We ran rVV10 on CdSnGeO2Br2 (Cm) (remark: doubtful: the cell and its end members may not have kept one structure) and found that its mixing energy relative to CdSn2O2Br2 and CdGe2O2Br2 in the C2/m structure is 2.691 meV/atom.